Simulation summary

HgCd2S2Te (P3m1), (11-20) surface, t_film = 8.6 Å / DFT-r2SCAN / average distance from each atom to its closest neighbor: 2.543 Å / extent of the slab's atomic coordinates along the surface normal: 7.641 Å
InTe (Fm-3m), (110) surface, 13.1 Å film / DFT-PBEsol / average distance from each atom to its closest neighbor: 3.005 Å / extent of the slab's atomic coordinates along the surface normal: 11.01 Å / minimum nearest-neighbour distance: 2.971 Å
PdPtFe2 (Pmmm), (110) surface, t_film = 4.3 Å / DFT-PBEsol / average distance from each atom to its closest neighbor: 2.505 Å / extent of the slab's atomic coordinates along the surface normal: 2.275 Å / minimum nearest-neighbour distance: 2.459 Å
ordered PbS0.5Se0.5 (P4mm), (110) surface, t_film = 15.3 Å / DFT-PBEsol / average distance from each atom to its closest neighbor: 2.833 Å / extent of the slab's atomic coordinates along the surface normal: 11.98 Å / minimum nearest-neighbour distance: 2.764 Å
ordered In0.5Ga0.5P0.5As0.5 (Cm), (010) surface, t_film = 10.3 Å / DFT-PBE / average distance from each atom to its closest neighbor: 2.450 Å / extent of the slab's atomic coordinates along the surface normal: 8.937 Å / minimum nearest-neighbour distance: 2.340 Å
orthorhombic copper germanium selenide, (100) surface, t_film = 8.1 Å / DFT-PBE / average distance from each atom to its closest neighbor: 2.380 Å / extent of the slab's atomic coordinates along the surface normal: 6.563 Å / minimum nearest-neighbour distance: 2.352 Å
FeCdBr4 (C2/m), 2D sheet, 1-layer / rVV10 / average distance from each atom to its closest neighbor: 2.692 Å / thickness excluding van der Waals radii: 3.141 Å / unit-cell parameter a: 3.875 Å / unit cell dimension b: 6.865 Å
In2BAs3 (P3m1), (11-20) surface, t_film = 4.0 Å / DFT-PBEsol / average distance from each atom to its closest neighbor: 2.297 Å / extent of the slab's atomic coordinates along the surface normal: 2.951 Å / minimum nearest-neighbour distance: 1.997 Å
ordered In0.5Al0.5P0.5As0.5 (R3m), (11-20) surface, t_film = 6.2 Å / DFT-PBE / average distance from each atom to its closest neighbor: 2.453 Å / extent of the slab's atomic coordinates along the surface normal: 4.888 Å / minimum nearest-neighbour distance: 2.362 Å
PdBeF6 (R-3), (11-20) surface, t_film = 12.0 Å / DFT-PBE / average distance from each atom to its closest neighbor: 1.744 Å / extent of the slab's atomic coordinates along the surface normal: 12.09 Å / minimum nearest-neighbour distance: 1.564 Å
MoWTa (Fmm2), (100) surface, t_film = 6.4 Å / DFT-PBEsol / average distance from each atom to its closest neighbor: 2.586 Å / extent of the slab's atomic coordinates along the surface normal: 4.786 Å / minimum nearest-neighbour distance: 2.537 Å
Cd2SnF6 (I4/mmm), (100) surface, t_film = 7.9 Å / DFT-PBE / average distance from each atom to its closest neighbor: 2.283 Å / extent of the slab's atomic coordinates along the surface normal: 5.909 Å / minimum nearest-neighbour distance: 2.239 Å
In2Zn (I4/mcm), (101) surface, t_film = 6.5 Å / DFT-PBE / average distance from each atom to its closest neighbor: 2.872 Å / extent of the slab's atomic coordinates along the surface normal: 5.294 Å / minimum nearest-neighbour distance: 2.701 Å
HfSTe (P3m1), 2D sheet, thickness of 2 layers / PBE+D3(BJ) / average distance from each atom to its closest neighbor: 2.653 Å / thickness excluding van der Waals radii: 9.497 Å / average spacing between neighboring layers: 6.263 Å
hafnium orthosilicate (Cmmm), (010) surface, t_film = 6.5 Å / DFT-PBEsol / average distance from each atom to its closest neighbor: 1.825 Å / extent of the slab's atomic coordinates along the surface normal: 5.860 Å / minimum nearest-neighbour distance: 1.724 Å
CdSnSSe (R3m), 2D sheet, thickness of 2 layers / rVV10 / average distance from each atom to its closest neighbor: 2.640 Å / thickness excluding van der Waals radii: 12.97 Å / average spacing between neighboring layers: 7.953 Å
TiNiGe2 (Pmn21), (100) surface, 7.7 Å film / DFT-PBEsol / average distance from each atom to its closest neighbor: 2.451 Å / extent of the slab's atomic coordinates along the surface normal: 6.165 Å / minimum nearest-neighbour distance: 2.341 Å
molybdenum dioxide (Fd-3m), (001) surface, t_film = 4.1 Å / DFT-r2SCAN / average distance from each atom to its closest neighbor: 1.948 Å / extent of the slab's atomic coordinates along the surface normal: 2.472 Å / minimum nearest-neighbour distance: 1.918 Å
rock-salt calcium selenide, (110) surface, t_film = 10.5 Å / DFT-PBE / average distance from each atom to its closest neighbor: 2.909 Å / extent of the slab's atomic coordinates along the surface normal: 8.508 Å / minimum nearest-neighbour distance: 2.846 Å
RuMo (P-6m2), (11-20) surface, t_film = 6.9 Å / DFT-PBEsol / average distance from each atom to its closest neighbor: 2.582 Å / extent of the slab's atomic coordinates along the surface normal: 5.286 Å / minimum nearest-neighbour distance: 2.555 Å
ZnSnSeTe (R3m), (11-20) surface, t_film = 4.1 Å / DFT-PBEsol / average distance from each atom to its closest neighbor: 2.549 Å / extent of the slab's atomic coordinates along the surface normal: 2.481 Å / minimum nearest-neighbour distance: 2.411 Å
ScAlN2 (P3m1), (11-20) surface, 6.7 Å film / DFT-PBE / average distance from each atom to its closest neighbor: 1.898 Å / extent of the slab's atomic coordinates along the surface normal: 5.235 Å / minimum nearest-neighbour distance: 1.822 Å
ordered PbSe0.5Te0.5 (Pmc2_1), (010) surface, t_film = 15.0 Å / DFT-PBEsol / average distance from each atom to its closest neighbor: 2.954 Å / extent of the slab's atomic coordinates along the surface normal: 14.22 Å / minimum nearest-neighbour distance: 2.811 Å
TiZnSb2 (R3m), 2D sheet, thickness of 2 layers / PBE+D3(BJ) / average distance from each atom to its closest neighbor: 2.649 Å / thickness excluding van der Waals radii: 10.44 Å / average spacing between neighboring layers: 6.667 Å